Computed values

(0001) MnAu<sub>3</sub> surface in P6<sub>3</sub>/mmc, #194, 11.7 Å thick film; r2SCAN (remark: not the ground state; doubtful); spin polarization near the Fermi level: -28.93 %